Simulation summary

* monoclinic magnesium cadmium mercury sulfide (Mg<sub>3</sub>CdHg<sub>2</sub>S<sub>6</sub>) (space group C2/m, #12): HLE17 (remark: doubtful) hole mass (harmonic mean over directions) 1.245 m_e
* rhombohedral Zn<sub>2</sub>Be<sub>3</sub>Se<sub>2</sub>Te<sub>3</sub> (space group R3m, #160): TM hole mass (harmonic mean over directions) 0.348 m_e
* cubic sodium silver zirconium selenide (NaAg<sub>3</sub>ZrSe<sub>4</sub>) (space group P-43m, #215): DFT (LDA) hole mass (harmonic mean over directions) 0.611 m_e
* monoclinic LaSeO<sub>3</sub>H (space group P2<sub>1</sub>/m, #11): DFT-r2SCAN (remark: doubtful) hole mass (harmonic mean over directions) 0.761 m_e
* trigonal magnesium mercury zinc telluride (Mg<sub>3</sub>HgZn<sub>4</sub>Te<sub>8</sub>) (space group P3m1, #156): DFT-r2SCAN hole mass (harmonic mean over directions) 0.319 m_e
* tetragonal indium(III) phosphate (space group I4<sub>1</sub>/amd, #141): DFT-r2SCAN (remark: doubtful: two programs disagree under PBEsol) hole mass (harmonic mean over directions) 4.419 m_e
* tetragonal CdAg<sub>2</sub>SiSe<sub>4</sub> (space group I-42m, #121): DFT (LDA) (remark: doubtful) hole mass (harmonic mean over directions) 0.675 m_e
* HfThBr₈ (space group I4̄m2): DFT-PBEsol hole mass (harmonic mean over directions) 0.740 m_e, shear modulus (Hill average) 20.07 GPa, Young's modulus (Hill average) 51.07 GPa, elastic constant C11 109.1 GPa, elastic constant C12 16.64 GPa
* tetragonal copper calcium chloride (Cu<sub>2</sub>CaCl<sub>4</sub>) (space group P-42m, #111): DFT-PBEsol (remark: doubtful) hole mass (harmonic mean over directions) 2.491 m_e
* CdSbO2Cl (space group P21/m): DFT-r2SCAN hole mass (harmonic mean over directions) 1.187 m_e
* rhombohedral lutetium aluminum gallium nitride (Lu<sub>2</sub>Al<sub>2</sub>GaN<sub>5</sub>) (space group R-3m, #166): DFT-PBEsol hole mass (harmonic mean over directions) 0.500 m_e, shear modulus (Hill average) 113.3 GPa, Young's modulus (Hill average) 288.8 GPa, elastic constant C11 403.6 GPa, elastic constant C12 138.5 GPa
* tetragonal Al<sub>4</sub>NP<sub>2</sub>As (space group P-4m2, #115): DFT (LDA) (remark: doubtful) hole mass (harmonic mean over directions) 0.306 m_e
* NaScSeTe (space group R3m): vdW-DF-C09 hole mass (harmonic mean over directions) 0.310 m_e, shear modulus (Hill average) 27.50 GPa, Young's modulus (Hill average) 67.61 GPa, elastic constant C11 89.56 GPa, elastic constant C12 21.83 GPa
* trigonal Zn<sub>6</sub>Se<sub>5</sub>S (space group P31m, #157): DFT-PBEsol hole mass (harmonic mean over directions) 0.288 m_e, shear modulus (Hill average) 29.05 GPa, Young's modulus (Hill average) 76.13 GPa, highest zone-centre vibration of the computed cell 301.7 cm⁻¹, energy of mixing from ZnS and ZnSe in the P63mc structure 3.016 meV/atom, Poisson's ratio (Hill average) 0.310
* PbTaNbO6 (space group Cm): DFT (LDA) hole mass (harmonic mean over directions) 0.701 m_e
* BaYO₂Cl (space group P4mm): TASK (remark: doubtful) hole mass (harmonic mean over directions) 4.294 m_e
* tetragonal ZnAg<sub>2</sub>SiTe<sub>4</sub> (space group I-4, #82): DFT-PBEsol hole mass (harmonic mean over directions) 0.158 m_e, shear modulus (Hill average) 18.06 GPa, Young's modulus (Hill average) 48.44 GPa, elastic constant C11 67.88 GPa, elastic constant C12 42.85 GPa
* tetragonal francium lead chloride (Fr<sub>2</sub>PbCl<sub>4</sub>) (space group I4/mmm, #139): rMS-RPBEl hole mass (harmonic mean over directions) 0.450 m_e
* Mg5S2Se2Te (space group R3m): vdW-DF-C09 hole mass (harmonic mean over directions) 0.484 m_e
* monoclinic SrGeSe<sub>2</sub> (space group Cm, #8): vdW-DF-C09 (remark: doubtful) hole mass (harmonic mean over directions) 0.278 m_e
* monoclinic yttrium indium oxide (space group Cm, #8): r2SCAN+D3(BJ)-ATM (remark: doubtful) hole mass (harmonic mean over directions) 3.668 m_e
* rhombohedral scandium lithium oxide (ScLiO<sub>2</sub>) (space group R-3m, #166): OFR2 hole mass (harmonic mean over directions) 1.150 m_e
* rhombohedral sodium platinum telluride (NaPt<sub>2</sub>Te<sub>3</sub>) (space group R-3m, #166): DFT-r2SCAN hole mass (harmonic mean over directions) 0.427 m_e
* triclinic AuRbSeSO<sub>8</sub> (space group P1, #1): r2SCAN+D4 hole mass (harmonic mean over directions) 2.738 m_e
* Mo2O2BrCl7 (space group P1): r2SCAN+rVV10 (remark: doubtful) hole mass (harmonic mean over directions) 6.704 m_e
* rhombohedral cadmium indium tin oxide (CdIn<sub>2</sub>SnO<sub>6</sub>) (space group R-3, #148): TM (remark: doubtful) hole mass (harmonic mean over directions) 1.712 m_e
* trigonal ordered Rb<sub>0.5</sub>K<sub>2.5</sub>P (space group P3m1, #156): DFT-PBEsol (remark: doubtful: the gap is so narrow that the bands may be inverted) hole mass (harmonic mean over directions) 1.572 m_e
* Mg2PbGeSb4 (space group I-4): DFT-r2SCAN hole mass (harmonic mean over directions) 0.115 m_e
* monoclinic GaInCdSe<sub>2</sub>Te<sub>2</sub> (space group C2, #5): optB88-vdW hole mass (harmonic mean over directions) 0.194 m_e, energy of mixing from CdGa2Se2Te2 and CdIn2Se2Te2 in the C2 structure 2.030 meV/atom
* rhombohedral magnesium indium titanium oxide (MgIn<sub>2</sub>TiO<sub>6</sub>) (space group R3, #146): DFT-PBEsol hole mass (harmonic mean over directions) 2.303 m_e, shear modulus (Hill average) 70.70 GPa, Young's modulus (Hill average) 184.3 GPa, elastic constant C11 287.3 GPa, elastic constant C12 136.7 GPa
* tetragonal cesium thallium chloride (Cs<sub>3</sub>TlCl<sub>4</sub>) (space group I4/mmm, #139): TASK hole mass (harmonic mean over directions) 1.145 m_e
* cubic magnesium aluminum niobium oxide (Mg<sub>2</sub>AlNbO<sub>6</sub>) (space group Fm-3m, #225): SOGGA (remark: doubtful) hole mass (harmonic mean over directions) 1.392 m_e